Simulation summary

With r2SCAN, we obtain for Fe at the Σ9 symmetric tilt boundary with GB plane (114) and tilt axis [1-10] in bcc Mo (solute concentration at the boundary of 1 atom/0.84 nm²) (remark: not checked against measurements) an E_seg^FS (substitutional site in bulk Mo → most stable site on either fracture surface, negative = bound) of -0.86 eV.
Calculations on W at the Mo(110)/TiN(111) coincidence interface with N-terminated TiN (one solute atom per 0.98 nm², with TiN strained 0.2% and -2.7% to fit a 14:13 surface-cell match at 0.8° rotation) with r2SCAN (remark: not checked against measurements; an idealized interface, with no sites tried inside the TiN; the fracture surfaces are metastable) yield a free-surface segregation energy of a solute from a substitutional site in bulk Mo to the Mo fracture surface (negative if bound) of 0.01 eV.
With r2SCAN, we obtain for Ta at the Mo/TaN coincidence phase boundary, (110) plane of Mo against the N-terminated (0001) plane of WC-type TaN (one solute atom per 1.05 nm², with TaN strained 1.4% and -0.7% to fit a 15:14 surface-cell match at 0.4° rotation) (remark: not checked against measurements; an idealized interface, with no sites tried inside the TaN; the fracture surfaces are metastable) a free-surface segregation energy of a solute from a substitutional site in bulk Mo to the Mo fracture surface (negative if bound) of -0.07 eV.